Calculations on Ga4Al2PBi4Sb in P1 with r2SCAN meta-GGA yield a volume of 29.3 Å³ per atom.